- Cu15Al4 (space group P4/mmm, no. 123), -3% biaxial strain in the (001) plane: GGA-PBE calculated band gap E_g 0.00 eV
- WMo2 (space group P-3m1, no. 164), -1.5% uniaxial strain along [0001]: GGA-PBE volume 15.8 Å^3/atom